Computed values

Compound  Case  Theory  Remark  l = 0 component of the spin population in the atom's PAW augmentation sphere [electrons]  Spin-up minus spin-down p occupancy of the atom's PAW sphere [electrons]  d component of the site-projected spin magnetisation (PAW sphere) [electrons]
a-InGaZnO4 (cooling rate 270 K/ps)  In atom (neighbours O at 2.08, 2.12, 2.21, 2.24, 2.28 and 2.31 Å; nearest metal In at 3.17 Å; 5.89 Å from the defect) at an O vacancy holding one H (charge 0; as H on metal; the missing O was bonded to 1 In, 1 Ga and 2 Zn; nearest metals Ga at 1.8 Å, Zn at 2.1 Å, In at 2.4 Å, Zn at 2.6 Å and Ga at 2.6 Å)  LAK on r²SCAN geometries  a learned potential made the glass; this form is never the stable one in HSE06  0.002  0.001  0.001